{"formula": "*MoOCl4 → *MoOCl3 + *Cl on Mo(110) predosed with silicon to 10.7 atoms nm⁻²", "case": "1.12 nm² cell", "xc": "r²SCAN+rVV10//rev-vdW-DF2", "remark": "the same calculation in rev-vdW-DF2 missed its lab check on clean surfaces' barriers", "energy of the transition state relative to the gas-phase reactant [eV]": -3.14}
{"formula": "the reaction N2H4* → NH2NH* + H* on Ru(0001) precovered with 0.6 cymene per nm²", "case": "1.59 nm² cell, cymene: p-cymene", "xc": "optB88-vdW//rev-vdW-DF2", "remark": "the same calculation in rev-vdW-DF2 missed its lab check on clean surfaces' barriers; any barrier to entering the layer is left out", "energy of the transition state relative to the gas-phase reactant [eV]": -0.56}
{"formula": "surface reaction Rh(acac)3(ads) → Rh(acac)2(ads) + acac(ads) on Rh(111) at an initial H coverage of 5.1 nm⁻²", "case": "1.57 nm² cell, acac: acetylacetonate", "xc": "RPBE//rev-vdW-DF2", "remark": "any barrier to entering the layer is left out; DFT didn't follow the whole path", "energy of the transition state relative to the gas-phase reactant [eV]": 2.71}